[r2SCAN+rVV10] a single Mo adatom on monolayer MoSe2 (remark: this method missed its lab check on barriers; functionals disagree on its spin): lowest hopping diffusion barrier = 0.139 eV
[HSE06-D3(BJ)//r2SCAN+rVV10] β-phase Si3N4(0001) with surface group densities of 6.0 nm⁻² (NH2) and 6.0 nm⁻² (NH), reaction N-H* + SiI4 → N-SiI3* + HI (first ligand exchange), 1.50 nm² cell (remark: r2SCAN+rVV10 missed its lab check on barriers; a lower path may exist): activation barrier relative to the adsorbed state = 0.86 eV, TS energy vs. separated reactants = 0.14 eV, activation energy of the reverse reaction starting from the adsorbed products = 1.33 eV, E_a,overall incl. desorption (largest energy increase from any state to a later one) = 0.86 eV
[scalar-relativistic Hartree-Fock] neutral Tc atom interacting with a neutral Cs atom in vacuum, lowest electronic state found, head-on collision, by centre-of-mass energy (remark: not checked against measurements): closest-approach distance at 3 eV = 2.391 Å, closest-approach distance at 10 eV = 1.902 Å, closest-approach distance at 30 eV = 1.577 Å, closest-approach distance at 100 eV = 1.262 Å, closest-approach distance at 300 eV = 0.987 Å, closest-approach distance at 1000 eV = 0.719 Å
[r2SCAN] H replacing O in amorphous Al2O3 between ruthenium (0001) electrodes, 1.1 Å from the electrode's outer plane at interface 1, at a site bonded to 2 Al + 1 Ru, 10.5×10¹³ per cm² (remark: one site in one model; the defect moves or rebonds away from this site): defect-to-electrode electron transfer (Bader charge analysis) = 0.91, shortest bond distance from the H atom, to a neighboring Ru = 1.81 Å, atoms-in-molecules (AIM) net charge on the hydrogen atom = -0.32 e
[RPBE + transition-state theory with a kT/h prefactor] O vacancy in the vicinity of the a-SiO2/a-Al2O3 interface, 0.6 Å into the amorphous Al2O3 from interface 1, total charge 0, reaction: the O vacancy + H2 → 2 H on its cations (remark: one path at one site in one model; not checked against measurements): log10 of the ZPE-corrected forward rate constant in s⁻¹ at 125 °C = 6.0, log10 of the ZPE-corrected forward rate constant in s⁻¹ at 400 °C = 9.1, zero-point-corrected log10 of the reverse reaction rate in s⁻¹ at 125 °C = -7.1, zero-point-corrected log10 of the reverse reaction rate in s⁻¹ at 400 °C = 1.3
[harmonic transition-state theory on optB88-vdW//rev-vdW-DF2] surface reaction SiH2I2* → SiHI2* + H* on the Si-terminated MnP-type RhSi(011) surface (axes b < a < c) (remark: the same calculation in rev-vdW-DF2 missed its lab check on barriers; it probably has a faster way to split; the saddle is mainly another motion than the bond's breaking): log10(k_1/s⁻¹), forward step, T = 200 °C = 11.7, log10(k_1/s⁻¹), forward step, T = 300 °C = 11.9, log10(k_1/s⁻¹), forward step, T = 400 °C = 11.9, log10 of the reverse rate coefficient in s⁻¹ per surface site at 300 °C, for unit coverages of the reacting species = 0.9, log10 of the reactive sticking coefficient at 300 °C = 0.0
[optB88-vdW//r2SCAN+rVV10] bare Cu(111), reaction HfCp(OMe)3 → C8H13HfO3* + H* (by C-H scission; HfCp(OMe)3 = (cyclopentadienyl)trimethoxohafnium), 0.88 nm² cell (remark: r2SCAN+rVV10 missed its lab check on barriers; crowded by its periodic images): activation energy from the adsorbed state = 1.36 eV, apparent activation energy relative to the separated reactants = 0.31 eV
[r2SCAN with semicore states] amorphous indium zinc oxide with an atomic In:Zn ratio of 1:3, Zn atom (bonded to 5 O at 2.00 to 2.17 Å), defect-free, quenched sample 3 (remark: such values missed their lab check; a learned potential made the glass): C_Q(⁶⁷Zn) = -4.4 MHz
[PBEsol (partly with r2SCAN force constants) + T-matrix and Boltzmann transport] diamond-cubic Ge in Fd-3m, #227, substitutional B, charge -1, no free-carrier scattering, 1e20 defects/cm³ (remark: the same calculation in r2SCAN missed its lab check on dopants that give free carriers; from a small supercell, whose images affect the defect strongly; the host's gap nearly or wholly closes in this functional): LTC at 300 K with the defect modelled solely by its mass difference ΔM = 43.9 W/(m K), κ_L (300 K, defect IFC perturbation only) = 44.0 W/(m K)
[RPBE on r2SCAN geometries] Ir atom inserted into amorphous Ta50Si20N30, relaxed from the largest voids, mean over sites (remark: the same calculation in r2SCAN missed its lab check; a learned potential made the glass; the glass settled further at some sites; single hops understate the barrier to diffusion): migration barrier of the lowest-energy single hop, relative to its starting site = 1.39 eV, E_sol(TS) of the lowest-barrier hop, ref. bulk Ir = 0.90 eV
[r2SCAN-D4/SMD//B3LYP-D4] wet-etch reaction in which aqueous OH⁻ breaks the Si-Si bond of silicon modeled as a Si(SiH3)2F-SiH3 cluster, 3 further explicit waters, etchant at 1 mol/L, associative path (remark: this method missed its lab check): free energy of the pre-reaction complex with respect to the isolated reactants at 25 °C = 19.1 kJ/mol, ΔG of the first intermediate (adduct) vs. separated reactants at 25 °C = -6.4 kJ/mol, ΔG(IM2) relative to isolated reactants (bond cleaved, new group on central atom, T = 25 °C) = 7.5 kJ/mol, Gibbs energy ΔG of transition state 3 (hydrogen transfer step) with respect to infinitely separated reactants at 25 °C = 4.8 kJ/mol, G_rel of the product complex (25 °C, reference: infinitely separated reactants) = -99.5 kJ/mol
[LAK on r2SCAN geometries] amorphous In-Ga-Zn oxide (In:Ga:Zn = 1:1:2), H atom (neighbours Zn at 1.67 Å (which has 3 O), In at 1.81 Å (4 O); nearest O at 2.27 and 2.60 Å) at an O vacancy holding two H (charge +1; as two H on metals; the missing O was bonded to 1 In and 3 Zn; nearest metals Zn at 1.8 Å, Zn at 2.1 Å, In at 2.1 Å, Zn at 2.6 Å and Zn at 3.5 Å) (remark: a learned potential made the glass; this form is never the stable one in HSE06): one-third of the trace of the ¹H hyperfine tensor = 310 MHz, ¹H A-tensor principal value (smallest by absolute value) = 306 MHz, A_mid(¹H) (hyperfine principal value of intermediate magnitude) = 308 MHz, ¹H hyperfine interaction along the principal axis of strongest coupling = 316 MHz